Simulation summary

Formula	Case	Method	Remark	Result
a-Si₃N₄ with an areal density of 4.3 per nm² for NH₂ and 4.3 per nm² for NH	reaction N-H* + Mo(NtBu)2(NMe2)2 → N-Mo(NtBu)2(NMe2)* + HNMe2 (Mo(NtBu)2(NMe2)2 = bis(tert-butylimido)bis(dimethylamido)molybdenum) at a full inhibitor layer of acetic acid (bound by AcOH + NH2* → C2H3O2* + NH3; 4.3 per nm²), less one molecule per cell,, 1.16 nm² of surface per supercell	r2SCAN+rVV10	not checked against measurements; an unconfirmed saddle; its edge-sharing tetrahedra may be unusually reactive; one patch of a glass that a learned potential made; the slab has a lower form	transition-state energy referenced to the reactants at infinite separation 0.53 eV; reaction barrier from the adsorbed state 1.52 eV; shift of the transition-state energy by the inhibitor, inhibited less uninhibited surface, each at its best site 0.95 eV
amorphous HfO₂ with 6.7 OH/nm²	reaction O-H* + Hf(NMe2)4 → O-Hf(NMe2)3* + HNMe2 (Hf(NMe2)4 = tetrakis(dimethylamido)hafnium) at a full inhibitor layer of trimethoxy(propyl)silane (bound by Si(nPr)(OMe)3 + H* → SiC5H13O2* + CH4O; 2.5 per nm²), less one molecule per cell,, 1.19 nm² of surface per supercell	HSE06-D3(BJ)//r2SCAN+rVV10	not checked against measurements; one patch of a glass that a learned potential made; the top may be a constrained point on the way into the layer	transition-state energy referenced to the reactants at infinite separation -0.26 eV; shift of the transition-state energy by the inhibitor, inhibited less uninhibited surface, each at its best site 1.79 eV
amorphous SiO₂ with 4.1 OH/nm²	reaction [C2H2N3]* + Hf(NMe2)4 → NMe2* + [C2H2N3]Hf(NMe2)3 (Hf(NMe2)4 = tetrakis(dimethylamido)hafnium) at a full inhibitor layer of 1,2,4-triazole (bound by triazole + OH* → C2H2N3* + H2O; 3.4 per nm²), 1.45 nm² of surface per supercell	rev-vdW-DF2//r2SCAN+rVV10	not checked against measurements; from a constrained structure, not a true saddle; one patch of a glass that a learned potential made; the slab has a lower form	transition-state energy referenced to the reactants at infinite separation -0.06 eV; reaction barrier from the adsorbed state 0.81 eV
clean Mo(110)	reaction Mo(cht)(CO)3 → Mo(cht)(CO)2* + CO* (Mo(cht)(CO)3 = tricarbonyl(cycloheptatriene)molybdenum) at a full inhibitor layer of butanethiol (bound by BuSH → C4H9S* + ½ H2; 5.9 per nm²), 1.54 nm² of surface per supercell	rev-vdW-DF2//r2SCAN+rVV10	not checked against measurements; the inhibitors move aside, over an unknown barrier; the top may be a constrained point on the way into the layer	transition-state energy referenced to the reactants at infinite separation 5.78 eV; shift of the transition-state energy by the inhibitor, inhibited less uninhibited surface, each at its best site 10.72 eV
bare W(110)	reaction Ta(NMe2)5 → Ta(NMe2)4* + NMe2* (Ta(NMe2)5 = pentakis(dimethylamido)tantalum) at a full inhibitor layer of (dimethylamino)trimethylsilane (bound by SiMe3(NMe2) → SiC5H14N* + ½ H2; 2.0 per nm²), 1.48 nm² cell	optB88-vdW//r2SCAN+rVV10	not checked against measurements; the inhibitors move aside, over an unknown barrier	transition-state energy referenced to the reactants at infinite separation 1.98 eV; reaction barrier from the adsorbed state 2.83 eV; shift of the transition-state energy by the inhibitor, inhibited less uninhibited surface, each at its best site 3.93 eV
amorphous Al₂O₃ with 7.2 OH/nm²	reaction O-H* + HfCl4 → O-HfCl3* + HCl at a full inhibitor layer of ethanol (bound by EtOH + OH* → C2H5O* + H2O; 5.4 per nm²), less one molecule per cell,, 1.11 nm² of surface per supercell	ωB97M-V//r2SCAN+rVV10	not checked against measurements; one patch of a glass that a learned potential made; the slab has a lower form	transition-state energy referenced to the reactants at infinite separation -0.75 eV; reaction barrier from the adsorbed state 0.92 eV; shift of the transition-state energy by the inhibitor, inhibited less uninhibited surface, each at its best site 1.17 eV; energy of the adsorbed products relative to the separated reactants -0.80 eV; reaction energy from the separated reactants to the separated products -1.10 eV
bare Ru(0001)	reaction RuCp2 → C10H9Ru* + H* (by C-H scission; RuCp2 = bis(cyclopentadienyl)ruthenium) at a full inhibitor layer of ethanol (bound by EtOH → C2H5O* + ½ H2; 5.7 per nm²), less one molecule per cell,, 1.57 nm² cell	optB88-vdW//r2SCAN+rVV10	not checked against measurements; the inhibitors move aside, over an unknown barrier; the top may be a constrained point on the way into the layer	transition-state energy referenced to the reactants at infinite separation -0.37 eV; shift of the transition-state energy by the inhibitor, inhibited less uninhibited surface, each at its best site 1.19 eV